[HSE06] indium monotelluride (InTe), sheet: electron affinity = 3.78 eV
[PW91] fluorite-type cobalt disilicide, (110)-oriented surface, 15.0 Å thick film: D(E) averaged from about 0.2 eV below to about 0.2 eV above EF = 0.453 states/eV per atom
[PBE] MgCdZn2O4 in R3m, N substituting for O (next to 4 Zn), under +0.75% of biaxial strain in the (0001) plane (on the ordered crystal's own axes), 25% N: lattice constant a = 3.364 Å, length of lattice vector c = 33.12 Å, ⟨d⟩ from the doped site to its 4 NNs = 2.020 Å, relative change in volume per atom = 0.181 %
[PBEsol] Zr3CuAu3Pb2 in P-62m, No. 189: D(E) averaged from about 0.4 eV below to about 0.4 eV above EF = 0.505 states/eV per atom